DFT results

## the reaction HCl* → Cl* + H* on Si-terminated tetragonal MoSi2(112) precovered with 9.7 N per nm², 1.24 nm² cell
optB88-vdW//rev-vdW-DF2 results
remark: the same calculation in rev-vdW-DF2 missed its lab check on clean surfaces' barriers; the surface itself rearranges; the layer rearranges into a lower form than its reference; the layer has a lower arrangement that the search missed; the barrier may be too high, as the path starts above the reactants' lowest state; may include a further rebuilding of the surface
transition-state energy relative to the separately adsorbed products: 2.82 eV

## the reaction N2H4* → 2 NH2* on Rh(111) precovered with 7.9 NH per nm², 1.01 nm² cell
RPBE//rev-vdW-DF2 results
remark: the layer rearranges into a higher form than its reference, and a lower one may exist; the barrier may be too high, as the path starts above the reactants' lowest state
transition-state energy relative to the separately adsorbed products: 0.96 eV